Simulation summary

Mn segregated at the fcc Cu Σ5 (310)[001] symmetric tilt GB (taking the place of copper atoms, 2.47 solute atoms per square nanometre) was studied in LDA + Landauer transport (remark: the same calculation in r2SCAN missed its lab check on pure metals' clean boundaries; the functionals differ widely on the added resistance; what a magnetic solute adds depends strongly on the functional; may not be converged), where its excess specific resistance relative to the clean boundary equals 0.075 fΩ m², its RA equals 0.223 fΩ m², its mean electron reflectivity equals 20.4 % and its areal Landauer conductance equals 0.9142 ×10¹⁵ S/m².
Within RPBE, the (213̄1) twin boundary in hcp Ru with Mo solute (solute concentration at the boundary of 1 atom/0.93 nm²) (remark: only its sign in r2SCAN was checked against measurements) is found to have a Rice-Wang change in work of separation per solute atom, solute left in its as-cleaved position (negative if embrittling) of 0.21 eV.
Within DFT (LDA), vacancy-compensated Gd-doped Pca2₁ ZrO₂, Gd on 6.25% of cation sites and vacancies on 1.56% of O sites (ε_biax = +2%, (111) film, one Zr₃₀Gd₂O₆₃ SQS, monodomain, axes: 1 long, 3 along P (P = 0 in fluorite)) (remark: not checked against measurements; functionals disagree widely) is found to have a clamped-film piezoelectric coefficient d33,f along the film normal of 7.03 pm/V.
a freestanding anatase-phase (I41/amd) TiO₂ nanosheet with (101) faces and 6 cation layers (unpassivated) was studied in r²SCAN+rVV10 (remark: not checked against measurements; the k-mesh can miss a band edge), where its depth of the bulk conduction band minimum below the mean vacuum level of the two faces equals 5.19 eV.
Within DD-r²SCAN, an Os dopant on a Hf site (Os_Hf) in m-HfO₂ (total magnetization (μB): 1 for q = -3, 0 for q = -4, metastable minimum for q = -3) (remark: one charge is never the lowest (negative U); the host also self-traps holes; such values missed their lab check) is found to have a spectral width of the emission at T = 0 K (h⁺ capture, initial q = -4) of 0.51 eV.
dissociative electron ionisation of an isolated TeO₂(OH)₂ molecule giving neutral TeO(OH)₂, O⁺ and 2 outgoing electrons was studied in B2GP-PLYP-D3(BJ)//ωB97X-D3(BJ) (remark: not checked against measurements), where its reaction threshold energy from thermochemistry at 0 K equals 15.70 eV.
Within ωB97M-V//ωB97X-D3(BJ), the gas-phase ion-pair formation e⁻ + C3F3 → CF2C⁻ + CF⁺ + e⁻ (parent molecule: trifluoropropargyl radical) (remark: not checked against measurements) is found to have a reaction threshold energy from thermochemistry at 0 K of 12.04 eV.
Randomly distributed B interstitials in W in #229 (c = 6.0/100 per lattice site) was studied in DFT-PBEsol, where its typical B–B nearest-neighbor distance equals 4.12 Å, its typical separation of B from its nearest W neighbour equals 2.00 Å and its typical W–W nearest-neighbor distance equals 2.67 Å.
InP (F-43m) with C on 6.25% of the In sites (1.2×10²¹ cm⁻³) (periodic array of neutral dopants, at the undoped r2SCAN+rVV10 lattice, site symmetry 3m, no spin-orbit coupling) was studied in TASK on r²SCAN geometries (remark: not checked against measurements), where its theoretical undoped host band gap equals 1.835 eV.
Cu₃P in #185 was studied in rev-vdW-DF2 (remark: not checked against measurements), where its heat of formation (from solid Cu and black phosphorus) equals -0.01 eV/atom.
an interstitial O2 molecule in amorphous In-Ga-Zn oxide (In:Ga:Zn = 1:1:4) (at a site beside a void where it rests at charge 0 as a triplet O2 molecule, with O bonded to no metal, and O bonded to no metal) was studied in HISS (remark: a learned potential made the glass; not checked against measurements, and a related check on crystals missed; one site in one model), where its charge-state transition level (2-/0) under the CBM equals 0.94 eV, its charge-state transition level (-/0) under the CBM equals 1.26 eV and its charge-state transition level (2-/-) under the CBM equals 0.61 eV.
the aqueous scission of the silicon–oxygen bond in Si(OSiH₃)₂(OH)-OH (a molecular model for SiO₂) by HF in the presence of H₃O⁺ (1 M pre-complexed etchant, +3 explicit H2O, associative route) was studied in LC-ωPBE-D3(BJ)/SMD//B3LYP-D4 (remark: this method missed its lab check), where its Gibbs free energy at 25 °C of the fifth transition structure (breaking Si–O bond) referenced to the infinitely separated reactants equals 39.4 kJ/mol and its G_rel of the product complex (25 °C, reference: infinitely separated reactants) equals 3.7 kJ/mol.
vacancy-compensated Ba-doped Pca2₁ ZrO₂, Ba on 3.12% of cation sites and vacancies on 1.56% of O sites (0 GPa, Zr₃₁BaO₆₃ quasirandom supercell, single configuration) was studied in DFT (LDA) (remark: not checked against measurements), where its average ion-clamped dielectric constant ε_∞ equals 5.47.
the isolated neutral Ar–I diatomic system (head-on approach along the lowest potential curve found, at the stated c.m. energy) was studied in scalar-relativistic ωB97M-V (remark: not checked against measurements), where its classical turning point at 1 eV equals 2.502 Å, its classical turning point at 3 eV equals 2.192 Å, its classical turning point at 10 eV equals 1.829 Å, its classical turning point at 30 eV equals 1.494 Å, its classical turning point at 100 eV equals 1.163 Å and its classical turning point at 300 eV equals 0.863 Å.
Within r²SCAN+rVV10, a freestanding (111)-oriented nonpolar Pbcn ZrO₂ thin film with a thickness of 5 cation layers (planes indexed using lattice constants 5.0, 5.6, 5.2 Å, surface oxygen replaced by NH, 2 on each face of the 48 Å² cell) (remark: not checked against measurements; the Pbcn crystal isn't quite a minimum; it may have no barrier to the lower form; only metastable) is found to have a layer-averaged bond length for cation layer 1 (layer 1 outermost, both faces averaged) of 2.087 Å, a layer-averaged bond length for cation layer 2 (layer 1 outermost, both faces averaged) of 2.104 Å and a layer-averaged bond length for cation layer 3 (layer 1 outermost, both faces averaged) of 2.099 Å.
Within ωB97X-D3(BJ), gaseous ZnCl2(NCMe)⁺ (doublet, cation of: (acetonitrile)dichlorozinc) is found to have a central atom–ligand distance d(Zn–Cl) of 2.201 Å, a Zn–N distance of 1.911 Å, a bond angle ∠(Cl–Zn–Cl) of 76 deg and a chlorine–zinc–nitrogen angle of 142 deg.
the surface reaction Mo(CH₂CHCHCH₂)₂(ads) + O(ads) → Mo(CH₂CHCHCH₂)(CH₂CHCCH₂)(ads) + OH(ads) on Mo(110) was studied in rev-vdW-DF2 (remark: this method puts whole depositions too far uphill), where its reaction energy E_rxn, non-interacting separate adsorbates equals 0.79 eV.
Within ωB97M(2)//PBE0-D3(BJ), the gas-phase reaction SiCl4 + H2O → SiCl3(OH) + HCl is found to have an enthalpy of reaction at 298 K of -21.2 kJ/mol.
The reaction Al* + 3 H(Me2amd)(g) → Al vacancy holding 3 H + Al(Me2amd)3(g) (Me2amd = N,N'-dimethylacetamidinate) at a top Al atom (originally bonded to 3 O) on bare amorphous Al2O3 (1.11 nm² cell) was studied in r²SCAN+rVV10 (remark: this method missed its lab check on which materials etch; one patch of a glass that a learned potential made), where its energy change of the overall reaction per etched atom equals -1.80 eV.
Within LDA on r²SCAN+rVV10 geometries, the 180° domain wall on (31-40) in wurtzite AlN (an IDB* with a kink every 3½ cells, whose step moves those kinks, at -3% biaxial strain across the polar axis) (remark: not checked against measurements) is found to have a domain wall formation energy per unit area of 342.4 mJ/m² and an energy barrier for domain-wall motion by one step, per unit area of 198.0 mJ/m².
Within DFT-r2SCAN, PtAl₂ in #225 (fluorite phase, (001)[100] shear deformation with the remaining strain components free to relax) is found to have a stiffness of the softest long-wavelength acoustic mode at a shear strain of 7% of 11.7 GPa and a stiffness of the softest long-wavelength acoustic mode at a shear strain of 8.8% of 11.0 GPa.
Within ωB97M-V//ωB97X-D3(BJ), the gas-phase ion-pair dissociation e⁻ + SiOFBr → SiFBr⁺ + O⁻ + e⁻ (remark: not checked against measurements) is found to have a reaction threshold energy from thermochemistry at 0 K of 13.69 eV.
Within RPBE//rev-vdW-DF2, the reaction CH2CO* → CH2* + CO* on Rh(211) (remark: not checked against measurements) is found to have a reaction energy E_rxn, non-interacting separate adsorbates of -1.18 eV.
The reaction O-H* + HfCl4 → O-HfCl3* + HCl on amorphous MoO3 with 4.1 OH per nm² (a model of molybdenum's native oxide) (1.46 nm² cell, gas at 10 Pa) was studied in transition-state theory on optB88-vdW//r²SCAN+rVV10 (remark: r2SCAN+rVV10 missed its lab check on sticking probabilities; one patch of a glass that a learned potential made), where its log10 of the site-normalized net reaction rate in s⁻¹ at 150 °C, with competing channels neglected equals 4.1, its log10 of the site-normalized net reaction rate in s⁻¹ at 250 °C, with competing channels neglected equals 4.1, its log10 of the site-normalized net reaction rate in s⁻¹ at 350 °C, with competing channels neglected equals 3.9 and its log10 of the site-normalized net reaction rate in s⁻¹ at 450 °C, with competing channels neglected equals 3.7.